{"compound": "trigonal B4P3As", "space_group": "P3m1", "method": "WC", "remark": "doubtful: it includes the strain energy of another functional's geometry", "formation energy [eV per atom]": -0.32}
{"compound": "WRuCu", "space_group": "I4mm", "system": "-2% biaxial strain in the (110) plane", "method": "r²SCAN+rVV10", "density of states within about 0.2 eV of the Fermi level [states/eV per atom]": 0.913, "mean Fermi velocity [10⁵ m/s]": 2.297}
{"compound": "MnCoNi6", "space_group": "Pmm2", "method": "MEAM (force field)", "bulk modulus [GPa]": 187}
{"compound": "orthorhombic Ag3BrI2", "space_group": "Imm2", "method": "PET-OMat-S (machine-learned potential)", "remark": "without LO-TO splitting", "highest zone-center phonon [cm⁻¹]": 116}
{"compound": "MgSiS3", "space_group": "C2/c", "method": "PBEsol", "volume [Å³ per atom]": 19.7}
{"compound": "trigonal Sn6SSeTe4", "space_group": "P-3m1", "system": "in the Ge6SSeTe4 lattice", "method": "HSE06", "remark": "doubtful: the k-points may have missed a band edge, or a crossing of bands", "theoretical smallest direct gap [eV]": 0.221}
{"compound": "monoclinic NiAu5In4", "space_group": "C2/m", "method": "HSE06", "volume [Å³ per atom]": 20.5}
{"compound": "tetragonal Fe3Ni4Si", "space_group": "I4/mmm", "method": "r2SCAN", "transverse speed of sound in a polycrystal [km/s]": 3.072, "elastic Debye temperature [K]": 458.8}
{"compound": "orthorhombic carbon disulfide", "space_group": "Cmce", "method": "rVV10", "volume [Å³ per atom]": 24.8}
{"compound": "orthorhombic Ba3Ge2Si2", "space_group": "Immm", "system": "external pressure of 3 GPa", "method": "r2SCAN", "density of states within about 0.2 eV of the Fermi level [states/eV per atom]": 0.480}
{"compound": "orthorhombic HfTi2B4", "space_group": "Immm", "method": "PBEsol", "elastic Debye temperature [K]": 823.4}
{"compound": "Cd2HgMg2S4Se", "space_group": "C2", "system": "C2 order with 56% unlike pairs", "method": "r2SCAN", "formation energy [eV per atom]": -0.91}